Crystal, System, Theory, Remark, Al 2p3/2 CLS relative to the substrate component [eV]
"Al2O3(0001) (α phase, clean surface)", "surface Al atom (bonded to 3 O and H; 0.3 Å above the adsorbate-free surface's top heavy atom) beside intact adsorbed BH3, adsorbed at a surface density of 0.73 × 10¹⁴ per cm²", HSE06 ΔSCF on r2SCAN+rVV10 geometries, "its lab check passed, but had no case like this", 0.33
clean AlN(10-10) slab, "surface Al atom (bonded to 3 N, and to O of the adsorbate; level with the adsorbate-free surface's top heavy atom; Al-N 1.87 to 1.90 Å, Al-adsorbate O 1.88 Å; one of 3 alike) beside intact adsorbed Mo(CO)6, adsorbed at a surface density of 1.08 × 10¹⁴ per cm²", HSE06 ΔSCF on r2SCAN+rVV10 geometries, "its lab check passed, but had no case like this; a bond of the surface opens", 1.38